Formula	Space group	Case	Functional	Result	experiment
B20 RuSi	-	-	GGA-PBE	lattice parameter a 4.735 Å; crystal density 8.081 g/cm^3; ⟨d_NN⟩ 2.393 Å; closest interatomic contact involving ruthenium 2.393 Å	a = 4.703 Å (FeSi type), density 8.25 g/cm³ (FeSi type)
HfGe2Si3N8	No. 6	-	GGA-PBEsol	lattice parameter a 7.826 Å; b-axis lattice constant 3.045 Å; cell length c 7.835 Å; crystal density 5.153 g/cm^3; ⟨d_NN⟩ 1.779 Å; β angle of the conventional unit cell 116.2 deg	-
ordered W0.25Mo0.75Te2	No. 25	-1% equibiaxial strain in (010)	rev-vdW-DF2	lattice parameter a 3.510 Å; b-axis lattice constant 14.24 Å; cell length c 6.080 Å; crystal density 8.157 g/cm^3; ⟨d_NN⟩ 2.728 Å; shortest Te–X distance (X in the first shell) 2.727 Å	-
VSnS4	No. 156	-0.75% equibiaxial strain in (0001)	PBE+D3(BJ)	lattice parameter a 3.445 Å; cell length c 11.47 Å; crystal density 4.199 g/cm^3; ⟨d_NN⟩ 2.462 Å; shortest S–X distance (X in the first shell) 2.399 Å; maximum first-shell S–neighbour separation r_max 2.526 Å	-
wurtzite BeTe	P63mc	-	GGA-PBE	lattice parameter a 3.994 Å; cell length c 6.591 Å; crystal density 4.984 g/cm^3; ⟨d_NN⟩ 2.451 Å	BeTe (zincblende, F-43m): density 5.09 g/cm³ (calculated (X-ray) density)
TlGaSeTe	No. 69	uniaxially strained by +1% along [100]	GGA-PBE	lattice parameter a 6.808 Å; b-axis lattice constant 11.81 Å; cell length c 12.05 Å; crystal density 6.592 g/cm^3; ⟨d_NN⟩ 2.762 Å; shortest Tl–X distance (X in the first shell) 3.404 Å	-
MgCd2ZnTe4	Pm	at 4.5 GPa	r²SCAN	lattice parameter a 7.636 Å; b-axis lattice constant 4.401 Å; cell length c 7.659 Å; crystal density 5.647 g/cm^3; ⟨d_NN⟩ 2.658 Å; shortest Zn–X distance (X in the first shell) 2.592 Å	-
HfSn3O8	No. 47	-	GGA-PBEsol	lattice parameter a 3.545 Å; b-axis lattice constant 5.075 Å; cell length c 7.266 Å; crystal density 8.418 g/cm^3; ⟨d_NN⟩ 2.183 Å	-
MnNi2GaSn	No. 62	-	GGA-PBE	lattice parameter a 6.827 Å; b-axis lattice constant 5.272 Å; cell length c 8.287 Å	-
ordered Ba0.5Ca0.5F2	No. 166	-	GGA-PBEsol	lattice parameter a 4.129 Å; cell length c 19.96 Å; crystal density 4.282 g/cm^3; ⟨d_NN⟩ 2.407 Å; shortest Ba–X distance (X in the first shell) 2.596 Å; maximum first-shell Ba–neighbour separation r_max 2.662 Å	-
AlCu	No. 166	uniaxially strained by +1% along [0001]	GGA-PBE	lattice parameter a 2.774 Å; cell length c 12.50 Å; crystal density 5.413 g/cm^3; ⟨d_NN⟩ 2.628 Å; shortest Al–X distance (X in the first shell) 2.628 Å; maximum first-shell Al–neighbour separation r_max 2.774 Å	unstrained AlCu (η, C2/m): density 5.31 g/cm³
SmCr2GaC	No. 63	-	GGA-PBE	lattice parameter a 3.710 Å; b-axis lattice constant 10.58 Å; cell length c 7.644 Å	-
CuGaSSe	Cc	at 4 GPa	GGA-PBEsol	lattice parameter a 7.561 Å; b-axis lattice constant 7.561 Å; cell length c 6.488 Å; crystal density 5.354 g/cm^3; ⟨d_NN⟩ 2.267 Å; maximum first-shell Ga–neighbour separation r_max 2.388 Å	-
ordered Ta0.5Nb0.5N	No. 187	uniaxially strained by +2.4% along [1-100]	GGA-PBE	lattice parameter a 3.005 Å; cell length c 5.766 Å; crystal density 11.29 g/cm^3; ⟨d_NN⟩ 2.234 Å; shortest N–X distance (X in the first shell) 2.232 Å; maximum first-shell N–neighbour separation r_max 2.267 Å	-
In2GeSiO7	No. 8	uniaxially strained by +1.5% along [100]	GGA-PBEsol	lattice parameter a 6.699 Å; b-axis lattice constant 8.728 Å; cell length c 4.832 Å; crystal density 5.323 g/cm^3; ⟨d_NN⟩ 1.764 Å; shortest O–X distance (X in the first shell) 1.618 Å	-
NiAuSn8	C222	+3% biaxial strain in the (001) plane	GGA-PBEsol	lattice parameter a 6.592 Å; b-axis lattice constant 11.77 Å; cell length c 6.284 Å; crystal density 8.210 g/cm^3; ⟨d_NN⟩ 2.734 Å; shortest Au–X distance (X in the first shell) 2.868 Å	-